DFT results

Crystal & Space group & System & Theory & Result \\
\hline
Fr2RbScF6 & Fm-3m & Zr substituting for Sc, 1 in 4 & r²SCAN & total magnetization of the cell 0.913 μB; largest atomic spin magnetic moment 0.625 μB \\
tetragonal MgRh4Ge6 & I-42m & - & rev-vdW-DF2 & mean density of states in a window of roughly ±0.4 eV centred on EF 0.241 states/eV per atom \\
Ta4WC2N3 & P3m1 & - & r²SCAN+SOC & mean density of states in a window of roughly ±0.4 eV centred on EF 0.273 states/eV per atom \\
bcc Fe & Im-3m & substitutional Si (Si_Fe), substituted fraction x = 1/32 & GGA-PBEsol & mean density of states in a window of roughly ±0.4 eV centred on EF 0.907 states/eV per atom; spin polarisation near the Fermi level 31.59 %; total magnetization of the cell 64.67 μB; largest atomic spin magnetic moment 2.230 μB \\
tetragonal HfAlC2 & P4/mmm & - & LDA & mean density of states in a window of roughly ±0.2 eV centred on EF 0.612 states/eV per atom; ⟨vF⟩ 4.327 10⁵ m/s \\
hexagonal TaIrAl (10-10) surface & P-62m & 12.8 Å thick film & GGA-PBEsol & surface formation energy 2.80 J m⁻² \\
Li2PbF6 & P-31m & (11-20) surface, 10.1 Å film & LDA & theoretical bandgap energy 0.39 eV \\
triclinic Mg2VI6 & P-1 & - & LDA & largest atomic spin magnetic moment 2.789 μB \\